[PBEsol] Al3Nb (I4/mmm), antisite disorder, D022 structure, long-range order parameter 0.75, where 1 is ordered and 0 random: density = 4.50 g/cm³, volume change from the perfect crystal with as many sites (uncertain by 0.5 points or more) = 2.3 %
[ωB97M-V//r2SCAN+rVV10] β-ZrF4(100) decorated with a single ZrF4 unit, reaction Zr* + 4 F* + 2 pyridine(g) → ZrF4(py)2(g) (py = pyridine) at the added Zr atom (originally bonded to 6 F), periodic surface cell, 1.54 nm² in area (remark: not checked against measurements): overall reaction energy per atom removed = -0.12 eV
[r2SCAN on r2SCAN+rVV10 geometries] clean Ru(0001), C atom (in C10H9Ru; bonded to 2 C and Ru, and to 3 Ru of the surface) of the adsorbed product of the step RuCp2 → C10H9Ru* + H* (RuCp2 dissociates at a C-H bond of a ring), θ = 0.99 nm⁻² (remark: the product may have lower forms): Bader charge of C (ground state) = -0.35 e, Bader charge of C (with the core hole, counting its charge) = -1.02 e, adsorbate's gain of Bader electrons with the core hole (which overstates the charge transfer) = 0.81
[HSE06] cubic diamond (carbon), H–C complex (H_i–C_i), charge 0, spin 1/2, about Cs symmetry, nucleus: C with 4 C at 1.49 to 1.56 Å, 2.21 Å from the atom with the most spin, mean of 2 alike: isotropic ¹³C hyperfine coupling a = 37.4 MHz, axial ¹³C hyperfine coupling b (A∥ = a + 2b) = 3.38 MHz, net spin on the atom (in its Voronoi cell) = 0.029 electrons, net s spin on the atom (in its PAW sphere) = 0.005 electrons, net p spin on the atom (in its PAW sphere) = 0.014 electrons
[PBE0-D3(BJ)] gaseous ZnCl(OiPr): dipole moment = 2.02 D, HOMO energy = -7.74 eV, theoretical HOMO-LUMO gap = 6.62 eV, zero-point energy = 259.7 kJ/mol, standard entropy at 298 K = 380 J/(mol K), harmonic wavenumber of the strongest infrared band = 1195 cm-1
[harmonic transition-state theory on RPBE//rev-vdW-DF2] OSiO* → SiO* + O* on Mo(110): log10 of the forward rate constant in s⁻¹ (200 °C) = 11.8, log10 of the forward rate constant in s⁻¹ (300 °C) = 12.0, log10 of the forward rate constant in s⁻¹ (400 °C) = 12.1, log10 of the backward rate constant in s⁻¹ (300 °C, per site at unit coverages) = 5.6
[RPBE//rev-vdW-DF2] SiHN(CH3)2* → N(CH3)2* + SiH* on the Si-terminated (10-11) surface of hexagonal MoSi2 (remark: not checked against measurements): reaction energy (each species adsorbed separately) = -0.17 eV
[r2SCAN-D4//ωB97X-D3(BJ)] gaseous CF3CF=CHF, name: (Z)-1,2,3,3,3-pentafluoropropene (remark: this method's mean absolute error is over its lab check's limit): vertical ionization energy = 10.73 eV
[r2SCAN+rVV10] Si(110) surface with every top-layer Si atom singly H-terminated, reaction Si-H* + SiMe3(NMe2) → Si-SiMe3* + HNMe2 (ligand exchange on a hydrogen-ended surface), slab model with a 1.25 nm² lateral cell (remark: not checked against measurements): activation barrier (from the adsorbed state) = 1.62 eV, transition-state energy (relative to the separated reactants) = 1.21 eV, reverse barrier (from the adsorbed products) = 1.17 eV, overall barrier (largest rise from any state to a later one, desorption included) = 1.62 eV
[transition-state theory on rev-vdW-DF2//r2SCAN+rVV10] a-Ta2O5 (4.7 OH/nm²), reaction C5H13O2Si* + H* → C3H8 + C2H6O2Si* at a full inhibitor layer of trimethoxy(propyl)silane (bound by Si(nPr)(OMe)3 + H* → SiC5H13O2* + CH4O; 1.6 per nm²), 1.27 nm² of surface per supercell (remark: r2SCAN+rVV10 missed its lab check on layers' densities and losses; one patch of a glass that a learned potential made; the loss may only thin the layer; the slab has a lower form; with estimated vibrations): log10 of the net rate per site in s⁻¹, ignoring competing reactions (150 °C) = -6.6, log10 of the net rate per site in s⁻¹, ignoring competing reactions (250 °C) = -2.8, log10 of the net rate per site in s⁻¹, ignoring competing reactions (350 °C) = -0.3, log10 of the net rate per site in s⁻¹, ignoring competing reactions (450 °C) = 1.6
[HSE06] anatase (titania), Cu atom occupying a Ti lattice site (Cu_Ti) (remark: less sure for a partly filled d or f shell; the host's gap is unsure; this method missed its lab check): transition level above valence band (+3/+2) = 0.57 eV, transition level below conduction band (+3/+2) = 3.11 eV, transition level above valence band (-1/-2) = 1.58 eV, transition level below conduction band (-1/-2) = 2.10 eV
[harmonic transition-state theory on RPBE//rev-vdW-DF2] W(110): cyclo[CCHCHCHCHCH]* → cyclo[CCHCHCCHCH]* + H*: log10 of the forward rate constant in s⁻¹ (200 °C) = 3.8, log10 of the forward rate constant in s⁻¹ (300 °C) = 5.4, log10 of the forward rate constant in s⁻¹ (400 °C) = 6.5, log10 of the backward rate constant in s⁻¹ (300 °C, per site at unit coverages) = 4.0
[TASK on r2SCAN geometries] Nb-substituted ZnO (P63mc, Zn-site dopant fraction 2.78%, dopant concentration 1.2×10²¹ cm⁻³), periodic array of neutral dopants, at the undoped r2SCAN lattice, site symmetry m, no spin-orbit coupling (remark: not checked against measurements; another form is close in energy, and other methods may prefer it): shift of the valence band edge on doping (aligned at the host's cores) = -0.027 eV, spectral weight kept by the valence band edge = 87 %, share of the valence band edge on Nb = 0.1 %, spin splitting of the valence band edge (minority minus majority) = 0.004 eV, shift of the conduction band edge on doping (aligned at the host's cores) = -0.040 eV, spectral weight kept by the conduction band edge = 97 %
[scalar-relativistic CCSD(T)] isolated neutral Li–Pt atom pair, head-on approach along the lowest potential curve found, at the stated c.m. energy (remark: not checked against measurements; lacks spin-orbit coupling, which matters here): distance of closest approach (at 1 eV) = 1.504 Å, distance of closest approach (at 3 eV) = 1.388 Å, distance of closest approach (at 10 eV) = 1.188 Å, distance of closest approach (at 30 eV) = 0.977 Å, distance of closest approach (at 100 eV) = 0.740 Å
[PBEsol ΔSCF on r2SCAN geometries] molybdenite (molybdenum(IV) sulfide) (P63/mmc, No. 194), vacancy–O complex (V_Mo–O_S), 2H polytype, at the measured lattice, charge -2, atom: O with 2 Mo at 1.91 to 2.00 Å, part of the defect (remark: such values missed their lab check): core-level O 1s binding-energy shift (relative to O on S's site at charge 0) = -1.85 eV
[HSE06 ΔSCF on r2SCAN+rVV10 geometries] α-cristobalite SiO2(101) with 4.9 single silanols per nm², O atom (in C10H18HfNO; bonded to C and Hf; accepting an H bond from O) of the adsorbed product of the step O-Hf(C5H5)(NMe2)2* + iPrOH → O-Hf(C5H5)(NMe2)(OiPr)* + HNMe2 (earlier: HfCp(NMe2)3 binds at O-H and loses NMe2 as HNMe2), coverage 0.61 per nm² (remark: not checked against measurements; the product may have lower forms): core-level O 1s binding-energy shift (relative to O bonded to H and C in gaseous iPrOH) = -1.66 eV
[harmonic transition-state theory on r2SCAN+rVV10//rev-vdW-DF2] decomposition of adsorbed AlH(CH2CHCH2) to adsorbed AlH and adsorbed CH2CHCH2 on Al/Ir-terminated IrAl(110) (remark: the same calculation in rev-vdW-DF2 missed its lab check on barriers): log10 of the forward rate constant in s⁻¹ (200 °C) = 6.7, log10 of the forward rate constant in s⁻¹ (300 °C) = 7.8, log10 of the forward rate constant in s⁻¹ (400 °C) = 8.5, log10 of the backward rate constant in s⁻¹ (300 °C, per site at unit coverages) = 6.1
[r2SCAN on r2SCAN+rVV10 geometries] a-Al2O3 (7.2 OH/nm²), Mo atom (bonded to O and 4 Cl, and to O of the surface) of intact adsorbed MoOCl4, θ = 0.90 nm⁻² (remark: one small patch, and a learned potential made the glass; the surface is metastable, as it has a lower form; less sure, as electrons probably drifted into a level that the hole pulls down): Bader charge of Mo (with the core hole, counting its charge) = 2.06 e, adsorbate's gain of Bader electrons with the core hole (which overstates the charge transfer) = 0.42
[dielectric-dependent range-separated hybrid r2SCAN] Ta on Zr's site beside an adatom of H in free-standing monolayer 1T-ZrS2 (remark: such values missed their lab check): transition level above valence band (+2/+1) = 1.59 eV, transition level below conduction band (+2/+1) = 1.27 eV, transition level relative to the vacuum level (+2/+1) = -5.92 eV, transition level above valence band (+1/0) = 1.81 eV, transition level below conduction band (+1/0) = 1.05 eV, transition level relative to the vacuum level (+1/0) = -5.70 eV
[r2SCAN] wurtzite ZnO with Li on 4.17% of the cation sites and In on 4.17% of the cation sites, stress-free, one quasi-random Zn44Li2In2O48 cell (remark: not checked against measurements): static permittivity perpendicular to c (at fixed strain) = 8.94, static permittivity along c (at fixed strain) = 9.91
[r2SCAN] In-Ga-Zn oxide (amorphous, 3:1:2 metal atomic ratio), Ga atom (bonded to 4 O; 3.09 Å from the defect) at interstitial H (charge -1; as a hydroxyl; nearest metals In at 2.6 Å, In at 2.6 Å, Ga at 2.7 Å, Zn at 2.8 Å and In at 3.1 Å) (remark: not checked against measurements; a learned potential made the glass; it may ionize in a larger cell; metals trap two of the electrons, and in HSE06 such forms are almost never as stable as charge +1; without the cell's charged background, about 0.2 eV higher per unit of positive charge; with the core hole its sign may differ): initial-state Ga 1s binding-energy shift (relative to its element's mean in the defect-free film) = -0.10 eV, initial-state Ga 1s binding-energy shift (relative to the same atom without the defect) = -0.13 eV
[rev-vdW-DF2] splitting of surface-bound CHOH into surface-bound CH and OH on the nitrogen-terminated (10-11) face of the epsilon phase of TaN: C-O distance in the transition state (breaking bond) = 1.69 Å, magnitude of the transition state's imaginary frequency (rigid slab) = 321 cm-1, net Bader charge on the adsorbate in the transition state = -1.00 e, zero-point correction to the forward barrier = -0.04 eV
[r2SCAN with HSE06 band edges] rhombohedral yttrium oxyfluoride (R-3m, No. 166), B atom occupying a F lattice site (B_F) (remark: an unsure finite-size correction; the host's gap may be too narrow): transition level above valence band (+4/+2) = 4.00 eV, transition level below conduction band (+4/+2) = 2.64 eV
[harmonic transition-state theory on r2SCAN+rVV10//rev-vdW-DF2] CH3C(CH)NH* → CH3C(CH)N* + H* on Al/Ni-terminated NiAl(110) (remark: the same calculation in rev-vdW-DF2 missed its lab check on barriers): log10 of the forward rate constant in s⁻¹ (200 °C) = 0.5, log10 of the forward rate constant in s⁻¹ (300 °C) = 2.6, log10 of the forward rate constant in s⁻¹ (400 °C) = 4.1, log10 of the backward rate constant in s⁻¹ (300 °C, per site at unit coverages) = 2.1
[PW6B95-D3(BJ)//ωB97X-D3(BJ)] prereaction complex for the ligand exchange MoOCl3(g) + AlH3(g) → MoH(O)Cl2(g) + AlH2Cl(g), spin doublet (remark: not checked against measurements): enthalpy at 298 K relative to the separated reactants = -126.0 kJ/mol
[r2SCAN+rVV10] ZnF2 (110) surface, reaction Zn(py)* + 2 F* → Zn vacancy + ZnF2(py)(g) (py = pyridine) at a top Zn atom (originally bonded to 5 F), periodic surface cell, 1.65 nm² in area (remark: not checked against measurements): desorption energy of the etch product = 4.58 eV
[transition-state theory on rev-vdW-DF2//r2SCAN+rVV10] clean Pt(111), MoCl5 adsorbed on a full inhibitor layer of ethanol (bound by EtOH → C2H5O* + ½ H2; 4.2 per nm²), less one molecule per cell,, 1.67 nm² surface unit cell, gas-phase pressure of 10 Pa (remark: not checked against measurements; with estimated vibrations): log10 of the equilibrium fractional coverage by the intact molecule, ignoring reactions (400 °C) = -5.5
[r2SCAN on r2SCAN+rVV10 geometries] phosphosilicate glass with one P to eight Si (modelled as Si32P4O74), reaction P=O + NH3 → P(NH2)-OH of one molecule with one P=O bond, at one 1.45 Å bond picked for a low transition state and for a low product, with the attacked P bonded to 4 O, and the double bond's O to 1 P (remark: barely checked against measurements; the glass is a bond-switching model; other bonds change too; probably about 0.2 eV too low, to judge by coupled cluster on molecules; includes the molecule's move from another atom, where it may react more easily): activation barrier (from the molecule's lowest state beside the bond) = 2.00 eV
[r2SCAN] In-Ga-Zn oxide (amorphous, 5:1:6 metal atomic ratio), O atom (bonded to 2 In, 1 Ga and 1 Zn; 3.46 Å from the defect) at an O vacancy (charge 0; the missing O was bonded to 3 In; nearest metals In at 1.3 Å, In at 2.2 Å, In at 3.0 Å, Zn at 3.3 Å and In at 3.3 Å) (remark: such values missed their lab check; a learned potential made the glass; includes a lasting rearrangement of the glass): quadrupole coupling C_Q of ¹⁷O = -1.82 MHz, field-gradient asymmetry η = 0.18
[r2SCAN+rVV10] HfO2 (polar orthorhombic Pca2₁) doped with Ba on 3.12% of the cation sublattice and charge-balanced by vacancies on 1.56% of O sites, (001)-oriented film at -1% epitaxial strain, biaxial, one Hf31BaO63 special quasirandom structure, uniform switching through the t-phase: mean travel of the anions relative to the cations = 0.535 Å, effective charge of an anion over its travel = -1.99 e
[DLPNO-CCSD(T)/CBS//B3LYP-D4 plus ωB97M-V/SMD solvation with no outer waters] the aqueous equilibrium [NbOF2(OH)2(H2O)]⁻ + HF ⇌ [NbOF3(OH)(H2O)]⁻ + H2O (remark: not checked against measurements, and ωB97M-V/SMD's mean absolute error on binding constants is 8.1 log units): log10 of the equilibrium constant at 25 °C = 10.3
[ωB97M-V//ωB97X-D3(BJ)] the gas-phase dissociative ionization e⁻ + PtBr2(CO)2 → PtBr(CO)2 + Br⁺ + 2 e⁻ (remark: not checked against measurements): thermochemical threshold energy at 0 K = 14.46 eV